DFT results

amorphous Ga-Zn-O with Ga:Zn = 1:2, Zn atom (bonded to 4 O; 2.53 Å from the defect) at interstitial H (charge +1; as a hydroxyl; nearest metals Zn at 2.3 Å, Zn at 2.4 Å, Ga at 2.5 Å, Zn at 2.5 Å and Zn at 2.5 Å)
functional: LAK on r2SCAN geometries
remark: such values missed their lab check; a learned potential made the glass
C_Q (e²qQ/h) of ⁶⁷Zn: 24.3 MHz

amorphous Ga-Zn-O with Ga:Zn = 1:5, Zn atom (bonded to 4 O at 1.90 to 1.98 Å), defect-free, quenched sample 6
functional: LAK on r2SCAN geometries
remark: such values missed their lab check; a learned potential made the glass
C_Q (e²qQ/h) of ⁶⁷Zn: -17.6 MHz

amorphous In-Zn-O with In:Zn = 1:5, Zn atom (bonded to 4 O; 3.73 Å from the defect) at an O vacancy (charge +2; the missing O was bonded to 4 Zn; nearest metals Zn at 2.1 Å, Zn at 2.4 Å, Zn at 2.5 Å, Zn at 3.1 Å and Zn at 3.2 Å)
functional: LAK on r2SCAN geometries
remark: such values missed their lab check; a learned potential made the glass; includes a lasting rearrangement of the glass
C_Q (e²qQ/h) of ⁶⁷Zn: 18.2 MHz

amorphous Ga-Zn-O with Ga:Zn = 2:1, Zn atom (bonded to 4 O; 3.54 Å from the defect) at an O vacancy (charge +2; the missing O was bonded to 2 Ga and 1 Zn; nearest metals Ga at 2.3 Å, Zn at 2.3 Å, Ga at 2.4 Å, Ga at 3.1 Å and Ga at 3.4 Å)
functional: DFT (r2SCAN)
remark: such values missed their lab check; a learned potential made the glass
C_Q (e²qQ/h) of ⁶⁷Zn: -22.2 MHz
electric-field-gradient (EFG) asymmetry η: 0.33

amorphous In-Ga-Zn oxide (In:Ga:Zn = 2:1:3), Zn atom (bonded to 4 O; 3.86 Å from the defect) at an O vacancy holding one H (charge +1; as H on metal; the missing O was bonded to 3 In and 1 Zn; nearest metals In at 2.0 Å, In at 2.1 Å, Zn at 2.5 Å, In at 2.6 Å and Zn at 3.2 Å)
functional: HSE06 on r2SCAN geometries
remark: such values missed their lab check; a learned potential made the glass
C_Q (e²qQ/h) of ⁶⁷Zn: 23.0 MHz

amorphous In-Zn-O with In:Zn = 1:3, Zn atom (bonded to 5 O; to 4 O without the defect; 3.59 Å from the defect) at interstitial H (charge -1; as H on metal; nearest metals Zn at 1.6 Å, Zn at 1.7 Å, Zn at 2.8 Å, Zn at 3.1 Å and Zn at 3.2 Å)
functional: LAK on r2SCAN geometries
remark: such values missed their lab check; a learned potential made the glass; usually not the lowest form at this charge; includes a lasting rearrangement of the glass
C_Q (e²qQ/h) of ⁶⁷Zn: -25.8 MHz

amorphous In-Zn oxide (In:Zn = 1:2), Zn atom (bonded to 4 O; 3.98 Å from the defect) at an O vacancy holding one H (charge -1; as H on metal; the missing O was bonded to 3 Zn; nearest metals Zn at 1.7 Å, Zn at 1.7 Å, Zn at 2.8 Å, Zn at 3.1 Å and In at 3.1 Å)
functional: LAK on r2SCAN geometries
remark: such values missed their lab check; a learned potential made the glass; it may ionize in a larger cell; metals trap two of the electrons, and in HSE06 such forms are almost never as stable as charge +1; includes a lasting rearrangement of the glass
C_Q (e²qQ/h) of ⁶⁷Zn: 17.5 MHz